| Compound | Case | Theory | Remark | Infrared intensity (per cell, field normal to the surface) [km/mol] |
|---|---|---|---|---|
| hydroxylated (101) face of α-cristobalite SiO2 with 4.9 OH nm⁻² present as single silanols | band of the rock of CH2 bonded to C and Si (the lower in wavenumber of 2 such; one mode per cell) at the reacting site after the step O-H* + Si(nPr)(OMe)3 → O-Si(nPr)(OMe)2* + MeOH, lateral cell size 1.6 nm² | GGA-PBEsol | not checked against measurements; the product may have lower forms | 0.5 |